- Sr<sub>4</sub>Sb<sub>2</sub>Te(112) surface (space group I-42d): r2SCAN+rVV10 (remark: may be polar) γ<sub>surf</sub> 0.71 J/m^2
- CuNb3O8 (space group P21/c): Boltzmann equation in r2SCAN relative coherence contribution to the lattice thermal conductivity at 300 K (BTE, r2SCAN) 36.42 %, maximum-to-minimum directional phonon thermal conductivity ratio at 300 K from the r²SCAN functional 1.7, r2SCAN phonon thermal conductivity κ<sub>ph</sub> in the direction of poorest heat conduction at 300 K 1.50 W/m-K, mean relative phonon linewidth at 300 K (r2SCAN) 4.0 %, directionally averaged lattice thermal conductivity κ<sub>L</sub> at 300 K from the r2SCAN phonon BTE 2.00 W/m-K
- MnGe<sub>2</sub>O<sub>6</sub> (space group Pnnm), temperature: 300, grain: 20: r2SCAN meta-GGA (remark: without scattering by spins) highest principal lattice thermal conductivity (LTC) at 300 K from an r2SCAN phonon BTE calculation 54.87 W/m-K, isotopically pure average lattice thermal conductivity at 300 K (r2SCAN, BTE) 37.57 W/m-K, κ<sub>L</sub> along a at 300 K (BTE, r2SCAN) 24.11 W/m-K, κ<sub>ph</sub>(300 K) parallel to b from the Peierls–Boltzmann equation at the r²SCAN level 29.52 W/m-K, r2SCAN BTE lattice thermal conductivity along c at 300 K 54.87 W/m-K
- KBiTi<sub>2</sub>O<sub>6</sub> (space group I4mm), temperature: 300, bands: hse06, carriers: holes, doping: 19: phonons at Γ and the response to a field (r2SCAN) zero-frequency dielectric constant ε(0) given to AMSET 45.6, effective polar optical phonon energy ħω_po 52 meV
- Zn<sub>8</sub>(NH<sub>2</sub>)<sub>8</sub>ClF<sub>7</sub> (space group P1): r2SCAN meta-GGA low-frequency dielectric constant 5.8
- LaNF (space group C2/m): r2SCAN meta-GGA E<sub>form</sub> -2.62 eV/atom
- Bi6TeO12 (space group P-1): AMSET without the carriers' screening of phonons (r2SCAN's bands fitted to HSE06's, with spin-orbit coupling) AMSET electron drift mobility at T = 900 K 2 cm²/Vs, AMSET-calculated power factor (PF) at 900 K, maximised over electron concentration 2.4 μW/(cm K²), Seebeck coefficient calculated with AMSET at 900 K and an electron concentration of 10¹⁹ cm⁻³ -460 μV K⁻¹, ZT at optimal n-type doping (T = 900 K, assumed κ<sub>L</sub>) 0.20, AMSET electron mobility along the second-best axis at 900 K 1 cm²/Vs, intrinsic electron–polar-phonon scattering rate at 900 K 796.8 per ps
- YScTe<sub>2</sub>Se<sub>2</sub> (space group P-1), temperature: 600, bands: hse06, carriers: electrons, doping: 19: AMSET without the carriers' screening of phonons (r2SCAN's bands fitted to HSE06's, with spin-orbit coupling) AMSET electron drift mobility at T = 600 K 84 cm²/Vs, Fröhlich scattering fraction for electrons in the impurity-free crystal at 600 K 53 %, intrinsic electron–polar-phonon scattering rate at 600 K 76.8 per ps, electron mobility at n = 10¹⁹ cm⁻³ and 600 K (AMSET) 75 cm²/Vs, electrical conductivity at an electron concentration of 10¹⁹ cm⁻³ and 600 K (AMSET) 121 S/cm, Seebeck coefficient calculated with AMSET at 600 K and an electron concentration of 10¹⁹ cm⁻³ -371 μV K⁻¹
- Pt<sub>7</sub>I<sub>8</sub>Br<sub>6</sub> (space group Pnnm): HSE06 hybrid DFT calculated direct band gap 2.16 eV, calculated SOC-corrected band gap 2.04 eV
- Sc<sub>2</sub>WOs<sub>3</sub> (space group P6<sub>3</sub>/mmc): DFT-LDA density ρ 14.29 g/cc, formation energy ΔE<sub>cp</sub> relative to the most competing phases 9 meV/atom, density of states at the Fermi level 0.92 per eV per atom
- MgAs2Te4 (space group R-3m): HSE06 hybrid DFT calculated direct band gap 1.12 eV
- Mg2TeS (space group Pna21): r2SCAN+rVV10 E<sub>form</sub> -1.32 eV/atom
- TlY<sub>4</sub>InTe<sub>8</sub> (space group R-3m): vdW-DF3-opt2 E<sub>form</sub> -1.04 eV/atom
- Ba<sub>4</sub>In<sub>2</sub>O<sub>7</sub> (space group Cmcm): HSE06 hybrid DFT calculated energy gap 2.89 eV
- chalcopyrite beryllium silicon nitride: HSE06 hybrid DFT E<sub>form</sub> -1.31 eV/atom
- Mg2AuGa8 (space group P4/mmm), (102) surface: r2SCAN meta-GGA electron work function 4.01 eV
- Cu7SnS8 (space group F-43m): r2SCAN, for the best-conducting or the mean polarisation lowest plasmon energy for the most conductive or the average polarisation 2.01 eV
- Y<sub>5</sub>RhAu<sub>9</sub> (space group I4mm): r2SCAN meta-GGA resistivity ρ at 300 K 26.7 uOhm cm
- Ta2V4O9 (space group P-3c1), temperature: 300: r2SCAN meta-GGA Γ<sub>4ph</sub>/Γ<sub>total</sub> of heat-carrying phonons at 300 K (r2SCAN, BTE) 4.7 %, thermal-conductivity-weighted median phonon mean free path at 300 K from r2SCAN BTE calculations 111.6 nm
- MgCuAs(001) surface (space group I-4c2): r2SCAN meta-GGA ionization energy 4.08 eV
- Ra3SnS (space group Pnma): r2SCAN meta-GGA E<sub>form</sub> -1.25 eV/atom
- SmBi<sub>3</sub>(110) surface (space group Pm-3m): r2SCAN+rVV10 electron work function 4.11 eV
- AgCl (silver chloride) (space group P4/nmm): r2SCAN+rVV10 E<sub>form</sub> -0.63 eV/atom [observed: AgCl (Fm-3m): formation enthalpy = -127.1 kJ/mol, or -0.6587 eV/atom (298 K)]
- MgCd<sub>2</sub>ZnSb<sub>4</sub> (space group Pc), temperature: 600, bands: hse06, carriers: holes, doping: 19: perturbation theory (r2SCAN) electronic contribution to the dielectric constant as entered in AMSET 18.6